First-principles data

Within PBE+U, CrMoO7V in P-1, no. 2 is found to have a computed Eg sampled on the k-grid (possibly larger than the full-zone gap, set to 0 when less than 0.1 eV) of 2.53 eV.
Within WC, Hg5S3Se2 in R-3m (on the lattice of Pb5S3Se2) (remark: doubtful) is found to have a mean density of states in a window of roughly ±0.2 eV centred on EF of 0.409 states/eV per atom.
In3Ga2AlN6 in Cm (+1% uniaxial strain along [001]) was studied in HSE06@PBE, where its computed bandgap equals 1.49 eV.
A 2D sheet of Nb2SnTe6 was studied in SCAN (remark: doubtful: it includes the strain energy of another functional's geometry), where its ΔHf equals -0.29 eV per atom.
Within SevenNet-0+D3(BJ) (machine-learned potential), Br2Cs3K3O2 in Fmmm, no. 69 is found to have a lowest optical phonon frequency at Γ (imaginary shown as negative) of -40.81 cm⁻¹.
Within optB88-vdW, MoMnAl in I4mm is found to have a mean atomic volume of 13.6 Å³ per atom.
Within PBE, BeS2TeZn2 in Imm2, no. 44 is found to have a total (electronic + ionic) dielectric constant of 10.0.
Within PBE, NiTi in Pm-3m, no. 221 (lattice parameters set to TiPt values) is found to have a mean density of states in a window of roughly ±0.2 eV centred on EF of 1.674 states/eV per atom, a Fermi-surface average of vF of 2.870 10⁵ m/s and a maximum local spin moment of 0.000 μ_B.
Within PBE, ordered Mo0.5W0.5N in P4/mmm, no. 123 (lattice parameters set to ZrWN2 values) is found to have a computed bandgap of 0.00 eV.
Within r2SCAN, beta-N4Sn3 in P6_3/m, no. 176 is found to have a computed smallest valence-to-conduction band gap at the same k-point of 0.572 eV. In experiments on N4Sn3 (γ, spinel, Fd-3m), the band gap is 1.6 eV (direct, approximate).
F7K2Mn2Rb in I4/mmm, no. 139 (ε_biax = +0.5% in the (001) plane) was studied in r2SCAN (remark: not the ground state), where its mean atomic volume equals 16.0 Å³ per atom.
Al3NiRu2 in Pmmm, no. 47 (+0.75% [100] uniaxial strain) was studied in PBE, where its mean density of states in a window of roughly ±0.4 eV centred on EF equals 0.366 states/eV per atom, its ΔE vs. the undeformed cell equals 0.565 meV atom⁻¹ and its uniaxial tensile stress (negative in compression) equals 1.793 GPa.